Simulation summary

Calculations on potassium hexaboride [No. 221] (at the r2SCAN equilibrium geometry) with hybrid DFT (HSE06) yield a mean Fermi velocity of 8.35 ×10⁵ m/s.

Calculations on the HCl adsorbate on Rh(111) with rev-vdW-DF2 (remark: this method missed its lab check on binding energies) yield a harmonic free energy of adsorption at 10 Pa (200 °C) of 0.61 eV, a harmonic free energy of adsorption at 10 Pa (300 °C) of 0.80 eV and a harmonic free energy of adsorption at 10 Pa (400 °C) of 0.98 eV.

Calculations on the substitution step from [MoF₅(OH)]⁻ to [MoF₆]⁻ in water (HF consumed, H₂O released) with ωB97M-V/SMD//B3LYP-D4 with no outer waters (remark: not checked against measurements, and ωB97M-V/SMD's mean absolute error on binding constants is 8.1 log units) yield a log10 of the equilibrium constant at 25 °C of 3.3 and a standard Gibbs energy of reaction at 25 °C of -19.0 kJ/mol.

With RPBE//r2SCAN+rVV10, we obtain for the reaction MoO2Cl2 → MoO2Cl* + Cl* (dissociative adsorption) on bare InP(110) (1.47 nm² cell) (remark: not checked against measurements) an adsorption energy before reaction (negative if bound) of -0.23 eV and a reaction energy (from the separated reactants to the product) of -0.68 eV.

With r2SCAN molecular dynamics, we obtain for one impact of a neutral 25 eV Ar atom on (100)-oriented Si slab with a 2×1 reconstruction and every dimer atom singly terminated by F (incident along the normal, aimed at a point 0.1 Å from the middle of the widest gap between the top atoms, on a line that passes 1.89 Å from Si 1.2 Å below the top and 0.15 Å from Si 2.5 Å below the top, slab at 0 K, depths below the host's highest atom, negative above it) (remark: the slab is thin for this impact; one trajectory, not a mean) a depth of the projectile (at 37.6 fs) of 0.50 Å, a depth of the projectile (at 46 fs) of 1.12 Å, a depth of the projectile (at 130.5 fs) of 1.98 Å, a depth of the projectile (at 256.5 fs) of 2.70 Å, a depth of the projectile (at 424.5 fs) of 3.57 Å and a depth of the projectile (at 550.5 fs) of 3.37 Å.

With ωB97M-V/SMD//B3LYP-D4 with no outer waters, we obtain for aqueous [Y(C4H4O6)(H2O)5]⁺ (dodecahedral, singlet, ligand bound by 1 alcohol OH and 2 carboxyl O, protonated at alcohol O and coordinated alcohol O; ligand, in any protonation state: L-tartrate) a HOMO energy of -9.944 eV, a LUMO energy (may be a diffuse state) of 0.417 eV, a continuum solvation energy of -572.8 kJ/mol and a dipole moment (about the center of mass) of 31.46 D.

Calculations on the 10 non-hydroxyl O atoms (those within 4 Å of the defect) at interstitial H (charge -1; as a hydroxyl; nearest metals In at 2.6 Å, Zn at 2.6 Å, In at 2.6 Å, Zn at 2.7 Å and In at 2.9 Å) in amorphous InZnO_x (In/Zn = 1/1) with DFT (r2SCAN) (remark: not checked against measurements; a learned potential made the glass; it may ionize in a larger cell; metals trap two of the electrons, and in HSE06 such forms are almost never as stable as charge +1; without the cell's charged background, about 0.2 eV higher per unit of positive charge) yield a mean initial-state O 1s binding-energy shift (relative to the same atoms without the defect) of 0.09 eV.

With optB88-vdW//rev-vdW-DF2, we obtain for the SiI₂(CH₃)₂ adsorbate on Mo(110) (remark: the same calculation in rev-vdW-DF2 missed its lab check on binding energies; some starts fell apart, so it may be short-lived) a harmonic free energy of adsorption at 10 Pa (200 °C) of -0.24 eV, a harmonic free energy of adsorption at 10 Pa (300 °C) of 0.01 eV and a harmonic free energy of adsorption at 10 Pa (400 °C) of 0.26 eV.